Within r2SCAN+rVV10, P4/mmm PdHg (101)/I4̄2m Cu₂CdGeSe₄ (001) is found to have a minimum interfacial distance of 2.61 angstrom and an interface dipole of 0.301 eV. Fm-3m Au(100) on I4/mmm Ba2SnO4(001) was studied in r2SCAN+rVV10, where its minimum interfacial distance equals 2.65 angstrom and its interface dipole equals 2.35 eV. Within r2SCAN+rVV10, P6₄22 TaSi₂ (0001)/R3m InSe (0001) is found to have a minimum interfacial distance of 2.55 angstrom and an interface dipole of -0.214 eV. P6₃/mmc Ti₃SiC₂ (0001)/Pm3̄m SrTiO₃ (100) was studied in r2SCAN+rVV10, where its minimum interfacial distance equals 2.06 angstrom and its interface dipole equals 0.846 eV. Fm3̄m Au (100)/P4/nmm PrOCl (001) was studied in r2SCAN+rVV10, where its minimum interfacial distance equals 2.87 angstrom and its interface dipole equals 0.617 eV. Fm3̄m Pd (111)/P4₁2₁2 TeO₂ (101) was studied in r2SCAN+rVV10, where its minimum interfacial distance equals 2.16 angstrom and its interface dipole equals 0.457 eV. Within r2SCAN+rVV10, P63/mmc ZrNi3(10-10) on Fm-3m GeTe(100) is found to have a minimum interfacial distance of 2.23 angstrom and an interface dipole of -0.474 eV. Fm-3m Pt(100) on Pm-3m CsHgF3(100) was studied in r2SCAN+rVV10, where its minimum interfacial distance equals 2.04 angstrom and its interface dipole equals 0.485 eV. P3̄m1 Sc₂C (0001)/P3₁21 Te (101̄0) was studied in r2SCAN+rVV10, where its minimum interfacial distance equals 2.83 angstrom and its interface dipole equals -0.656 eV. Within r2SCAN+rVV10, P6₃/mmc C (0001)/Fdd2 PdF₄ (110) is found to have a minimum interfacial distance of 2.52 angstrom and an interface dipole of -4.44 eV. Within r2SCAN+rVV10, F4̄3m VFeSb (110)/Ima2 Sr₂In₂O₅ (100) is found to have a minimum interfacial distance of 1.76 angstrom. Within r2SCAN+rVV10, Pm3̄m TmMg (100)/I4̄2m Cu₂ZnGeS₄ (001) is found to have a minimum interfacial distance of 2.54 angstrom and an interface dipole of -1.32 eV. Im3̄m Ta (110)/I4̄2d CuAlSe₂ (101) was studied in r2SCAN+rVV10, where its minimum interfacial distance equals 2.56 angstrom and its interface dipole equals 0.483 eV. Within r2SCAN+rVV10, Pm-3m TbMg(110) on Cmc21 Si2N2O(110) is found to have a minimum interfacial distance of 2.19 angstrom and an interface dipole of 0.0624 eV. Fm3̄m TiN (100)/C2/m AlNbO₄ (001) was studied in r2SCAN+rVV10, where its minimum interfacial distance equals 2.06 angstrom and its interface dipole equals -0.808 eV. Within r2SCAN+rVV10, Pm3̄m FeCo (110)/R3̄m NaHF₂ (011̄2) is found to have a minimum interfacial distance of 2.29 angstrom and an interface dipole of 1.82 eV. Fddd TiSi₂ (010)/R3̄m Sb₂Te₃ (0001) was studied in r2SCAN+rVV10, where its minimum interfacial distance equals 2.79 angstrom and its interface dipole equals -0.0881 eV. Within r2SCAN+rVV10, Fm-3m Rh(111) on P42/mnm MgSb2O6(101) is found to have a minimum interfacial distance of 2.01 angstrom and an interface dipole of -0.596 eV. Within r2SCAN+rVV10, I4/mcm Ta₂Ni (110)/P6₃mc CdS (0001)A is found to have a minimum interfacial distance of 2.52 angstrom and an interface dipole of 0.210 eV. Within r2SCAN+rVV10, Fm3̄m Au (110)/Fm3̄m Rb₂SnCl₆ (110) is found to have a minimum interfacial distance of 2.63 angstrom and an interface dipole of 0.405 eV. Within r2SCAN+rVV10, P6̄m2 NbN (101̄2)/I4̄2m Cu₂ZnSiTe₄ (001) is found to have a minimum interfacial distance of 2.74 angstrom and an interface dipole of -0.573 eV. Fm3̄m DyH₂ (111)/Fm3̄m SrO (100) was studied in r2SCAN+rVV10, where its minimum interfacial distance equals 2.22 angstrom and its interface dipole equals 1.74 eV. Within r2SCAN+rVV10, Pm3̄m RuAl (110)/R3̄c Al₂O₃ (011̄2) is found to have a minimum interfacial distance of 1.98 angstrom and an interface dipole of 0.842 eV. Fm3̄m HoTe (100)/I4/mcm TlInTe₂ (211) was studied in r2SCAN+rVV10, where its minimum interfacial distance equals 2.94 angstrom and its interface dipole equals -1.11 eV.